First-principles data

| Formula | Symmetry | System | Method | Remark | Result |
|---|---|---|---|---|---|
| MoRuGe | P-6m2, hexagonal | (11-20)-oriented surface, 8.4 Å thin film | MACE-MPA-0 (machine-learned potential) | - | specific surface energy 2.12 J/m^2 |
| RbIn₄I₅ | - | slab cut parallel to the (100) plane, approximately 11 Å thick, {310} in cubic notation, with thallium replacing the outermost indium | DFT-PBEsol | - | ionization potential 4.56 eV |
| Zr₄CSb₂As | P-3m1, trigonal | (11-20)-oriented surface, 9.0 Å thin film | DFT-r2SCAN | - | D(E) averaged from about 0.2 eV below to about 0.2 eV above E_F 0.447 states/eV per atom |
| Ca2TeF2 | Fmmm | - | DFT-r2SCAN | - | lattice constant a 5.603 angstrom; b-axis length 5.606 angstrom; lattice parameter c 12.48 angstrom; density 4.165 g/cm^3; average nearest-neighbor distance 2.553 angstrom; average distance between Te and its 20 nearest neighbours 3.615 angstrom |
| Cd₃Hg₂S₄Se | I-4m2, tetragonal | - | PET-MAD-S 1.6+D3(BJ) (machine-learned potential) | - | C44 20.63 GPa; isotropic Poisson ratio (VRH) 0.394; polycrystalline longitudinal elastic wave velocity v_l 3.542 km/s; shear sound speed (polycrystalline) 1.479 km/s; Debye temperature derived from elastic moduli 168.2 K |
| Na₂ThAg₂Se₄ | C2/m, monoclinic | substitutional potassium impurity at the sodium site (K_Na), 1/8 substitution | DFT-r2SCAN | - | calculated largest spacing between adjacent energy levels near the Fermi level 1.559 eV; calculated energy separation between the highest filled and lowest empty states 1.559 eV |
| L12 Ni₃Sn | - | substitutional titanium impurity at the tin site (Ti_Sn), x_Ti = 25% | BLYP | - | D(E) averaged from about 0.4 eV below to about 0.4 eV above E_F 0.729 states/eV per atom |
| SnSi₉ | I-4, tetragonal | neutral vacancy on the silicon sublattice (V_Si) (site 2 of 3), 30-atom cell, Sn-rich growth conditions | DFT-HSE06 | doubtful: it includes the strain energy of another functional's geometry | energy of formation 3.67 eV |
| AgTeO3 | P21/m | - | r2SCAN+SOC | - | calculated largest spacing between adjacent energy levels near the Fermi level 1.694 eV; calculated energy separation between the highest filled and lowest empty states 1.694 eV |
| Zr₄Ir₄Fe₃Co | P2/m, monoclinic | - | MACE-MPA-0 (machine-learned potential) | - | bulk elastic modulus 188 GPa |
| FePtPdNi | R3m, rhombohedral | (11-20)-oriented surface, 6.7 Å thin film | EAM (force field) | - | specific surface energy 2.24 J/m^2 |
| Rh₃Al | P4/mbm, tetragonal | substitutional silver impurity at the rhodium site (Ag_Rh) (12-fold site), 1/24 substitution | r2SCAN+rVV10 | - | D(E) averaged from about 0.4 eV below to about 0.4 eV above E_F 0.771 states/eV per atom |